Calculated properties

Calculations on a sheet of Sb4S3Te3 with PBE+D3(BJ) yield an effective mass of electrons of 0.15 m0.
With PBE, we obtain for GaAlSb2 in Cm a DOS within ~0.2 eV of EF of 0.398 states/eV per atom and a ⟨vF⟩ of 9.234 10⁵ m/s.